{"formula": "monoclinic Cd3Hg2Se3Te2", "sg": "Cm", "xc": "LDA", "remark": "doubtful: it includes the strain energy of another functional's geometry", "formation energy from the elements [eV/atom]": -0.31}
{"formula": "cubic MgMnNb6", "sg": "Pm-3", "xc": "LAK", "remark": "doubtful", "mean density of states in a window of roughly ±0.2 eV centred on EF [states/eV per atom]": 0.571}
{"formula": "trigonal antimony selenobromide (SbSeBr)", "sg": "P3m1", "xc": "r2SCAN", "computed lowest direct bandgap [eV]": 1.216}
{"formula": "Ag2Se", "sg": "Cmcm", "xc": "PBEsol", "aggregate shear-wave velocity VS [km/s]": 1.132, "Debye temperature from elastic wave velocities [K]": 136.0, "experimental value": "Ag2Se (P212121): Debye temperature 141 K (298 K)"}
{"formula": "Cr3Si-type trimolybdenum silicide", "xc": "M11-L", "computed VBM–CBM gap [eV]": 0.00, "experimental value": "band gap 0 eV (a metal, no gap)"}
{"formula": "tetragonal Hf2Ge", "sg": "I4/mcm", "case": "+1.5% [001] uniaxial strain", "xc": "MACE-MPA-0 (machine-learned potential)", "strain-induced change in total energy [meV per atom]": 2.486, "uniaxial stress (tension positive) [GPa]": 2.720}
{"formula": "monoclinic Zn6HgCdTe8", "sg": "Cm", "case": "-3% [010] uniaxial strain", "xc": "Stillinger-Weber (force field)", "strain-induced change in total energy [meV per atom]": 4.371, "uniaxial stress (tension positive) [GPa]": -1.488}
{"formula": "trigonal Al2CrNb3C2", "sg": "P3m1", "xc": "PET-OMat-S (machine-learned potential)", "C44 [GPa]": 126.1, "Poisson's ratio (Voigt–Reuss–Hill average)": 0.232, "longitudinal wave speed cL in a polycrystal [km/s]": 7.014, "aggregate shear-wave velocity VS [km/s]": 4.145, "Debye temperature from elastic wave velocities [K]": 567.6}